DFT results

crystal	symmetry	method	elastic stiffness c44 [GPa]	Poisson's ratio from the Hill-averaged bulk and shear moduli	longitudinal acoustic velocity (polycrystalline average) [km s⁻¹]	transverse acoustic velocity vT in polycrystalline form [km s⁻¹]	Debye temperature (elastic) [K]
Ta3Te4	#176	MACE-MPA-0 (machine-learned potential)	51.68	0.258	3.272	1.869	209.2